[r²SCAN] O5 Y2 Zr1 (space group Pnma): shear modulus μ = 104 GPa, Young's modulus (Y) = 263 GPa
[r²SCAN+rVV10] Au3InBi2 (space group Cmcm): shear modulus μ = 20 GPa, Young's modulus (Y) = 56 GPa
[r²SCAN] NpBi3 (space group Pm-3m): shear modulus μ = 11 GPa, Young's modulus (Y) = 31 GPa
[r²SCAN+rVV10] Ba1 Cl1 O2 Sb1 (space group Cmcm): shear modulus μ = 25 GPa, Young's modulus (Y) = 65 GPa
[r²SCAN] cubic BaTiO3 (space group Pm-3m): shear modulus μ = 119 GPa, Young's modulus (Y) = 293 GPa; vs measured: Young's modulus 120 GPa (cubic, ceramic, above Tc); BaTiO3 (P4mm): shear modulus 37 GPa (298 K)
[r²SCAN] Cd2 In2 O5 (space group R3m): shear modulus μ = 27 GPa, Young's modulus (Y) = 75 GPa
[r²SCAN+U] In2 Te6 Zn3 (space group R3): shear modulus μ = 19 GPa, Young's modulus (Y) = 48 GPa
[r²SCAN+rVV10] HgP (space group R-3m): shear modulus μ = 16 GPa, Young's modulus (Y) = 41 GPa
[r²SCAN+rVV10] tetragonal LiBO2: shear modulus μ = 121 GPa, Young's modulus (Y) = 294 GPa
[r²SCAN] spinel Y2CdS4: shear modulus μ = 24 GPa, Young's modulus (Y) = 65 GPa
[r²SCAN+rVV10] Sc1 Te1 (space group Fm-3m): shear modulus μ = 34 GPa, Young's modulus (Y) = 87 GPa
[r²SCAN] Ta2Cr2C3 (space group C2/m): shear modulus μ = 156 GPa, Young's modulus (Y) = 380 GPa
[r²SCAN+rVV10] Hf2 O1 Zr1 (space group Cc): shear modulus μ = 80 GPa, Young's modulus (Y) = 205 GPa
[r²SCAN+rVV10] Ca5(BO3)3F (space group Cm): shear modulus μ = 35 GPa, Young's modulus (Y) = 94 GPa
[r²SCAN+D4] C1 Nb2 (space group P-3m1): shear modulus μ = 100 GPa, Young's modulus (Y) = 263 GPa
[r²SCAN] Co2 Ge3 (space group C2/c): shear modulus μ = 66 GPa, Young's modulus (Y) = 169 GPa
[r²SCAN] Ca1 Cu3 S3 (space group R-3): shear modulus μ = 30 GPa, Young's modulus (Y) = 79 GPa
[r²SCAN] O1 V8 (space group I4/mmm): shear modulus μ = 84 GPa, Young's modulus (Y) = 222 GPa
[r²SCAN+rVV10] CdMnGa4Se8 (space group P-4): shear modulus μ = 22 GPa, Young's modulus (Y) = 55 GPa
[r²SCAN] Al8 As7 Sb1 (space group F-43m): shear modulus μ = 43 GPa, Young's modulus (Y) = 107 GPa
[r²SCAN+rVV10] Ba2 Cd1 Se3 (space group Pnma): shear modulus μ = 22 GPa, Young's modulus (Y) = 57 GPa
[r²SCAN+U] Gd2 Ni2 O5 (space group Cc): shear modulus μ = 47 GPa, Young's modulus (Y) = 126 GPa
[r²SCAN] C1 Ga1 Mo1 Nb1 (space group P63mc): shear modulus μ = 100 GPa, Young's modulus (Y) = 255 GPa
[r²SCAN+rVV10] Ho2AlS (space group Cmcm): shear modulus μ = 46 GPa, Young's modulus (Y) = 116 GPa